Simulation summary

Calculations on Si2Te3S in Cm with r2SCAN+rVV10 yield an electron band mass of 0.53 m₀.
With r2SCAN, we obtain for cubic Ba<sub>2</sub>CaCrO<sub>6</sub> (barium calcium chromium oxide) in Fm-3m, #225 an electron band mass of 1.20 m₀.
With r2SCAN, we obtain for hexagonal GdScO<sub>3</sub> (gadolinium scandium oxide) in P6<sub>3</sub>/mmc, #194 an electron band mass of 0.96 m₀.
With r2SCAN, we obtain for Tl3Sc(AsO4)2 in P-3m1 an electron band mass of 0.47 m₀.
With r2SCAN, we obtain for N7 Ra1 Si4 Yb1 in P6₃mc, hexagonal an electron band mass of 38.00 m₀.
With r2SCAN, we obtain for Ca2MgAl2Si3O12 in P-1 an electron band mass of 0.47 m₀.
Calculations on Rb6H5Cl in C2/m with r2SCAN+rVV10 yield an electron band mass of 0.86 m₀.
Calculations on KUSiO5(OH) in P21 with r2SCAN yield an electron band mass of 37.00 m₀.